Simulation summary

tetragonal neptunium osmium silicide NpOs₂Si₂(100) surface (space group I4/mmm, no. 139), 6.2 Å film by PBEsol+SOC → calculated E_gap 0.00 eV
monoclinic mercury lead bromide HgPb₂Br₄ (space group C2/m, no. 12) by PBEsol+D3 → calculated E_gap 1.49 eV
perovskite NbCaO₃(100) surface, 5.6 Å film by HSE06 hybrid DFT → calculated E_gap 0.00 eV
rhombohedral calcium nitride Ca₃N₂(10-10) surface (space group R-3c, no. 167), 7.1 Å film by SCAN (remark: doubtful: the gap is so narrow that the bands may be crossed or inverted) → calculated E_gap 0.08 eV [expt.: bulk Ca3N2 (α, anti-bixbyite, Ia-3): band gap = 1.55 eV]
monoclinic BaTeO₄(001) surface (space group P2₁/c, no. 14), 20.3 Å film by MGGAC → calculated E_gap 3.58 eV
tetragonal lanthanum copper nickel germanide LaCuNiGe₂(100) surface (space group P4/nmm, no. 129), 6.3 Å film by r²SCAN+rVV10 → calculated E_gap 0.00 eV
Zr3RuZn2 (space group P-3m1), (10-10) surface, 15.9 Å film by HSE06 hybrid DFT → calculated E_gap 0.00 eV
orthorhombic intermetallic VMo₂ (space group Cmcm, no. 63) by GAM → calculated E_gap 0.00 eV
BaS (space group F-43m) by HSE06 hybrid DFT → calculated E_gap 3.67 eV [expt.: BaS (Fm-3m): band gap = 4.0 eV]
tetragonal intermetallic WIr₂Al (space group P4/mmm, no. 123) by DFT-LDA → calculated E_gap 0.00 eV
TaCu (space group P4/nmm), (110) surface, 7.9 Å film by HSE06 hybrid DFT → calculated E_gap 0.00 eV
CdHg3Se2Te2 (space group R3m), (11-20) surface, 6.7 Å film by HSE06 hybrid DFT → calculated E_gap 1.55 eV